First-principles data

At the PET-MAD-S 1.6 (machine-learned potential) level, Al3GaN2AsSb (space group Pmm2) (remark: doubtful: the cell and its end members may not have kept one structure) shows an energy of mixing from Al4N2AsSb and Ga4N2AsSb in the Pmm2 structure of -78.32 meV/atom.
According to PBEsol, AlGa3N2AsSb (space group Pmm2) (remark: doubtful: the cell and its end members may not have kept one structure) has an energy of mixing from Al4N2AsSb and Ga4N2AsSb in the Pmm2 structure of 39.49 meV/atom.